Simulation summary

Calculations on HfSnS3Se (No. 8) ((001) in-plane biaxial strain of +1%) with PBE+D3(BJ) yield a strain energy of 1.161 meV atom⁻¹ and a mean in-plane stress σ∥ (positive = tensile) of 0.861 GPa.

With DFT-PBE, we obtain for Ti4ZnSiC2 (No. 187) an electronic DOS in a window of about ±0.2 eV centered on the Fermi energy of 0.496 states/eV per atom.

With DFT-PBE, we obtain for HfMoN2 (No. 44) an enthalpy of formation of -0.94 eV atom⁻¹.

With DFT-PBEsol, we obtain for MgTc4O8 (No. 166) an average volume per atom of 10.9 Å³/atom.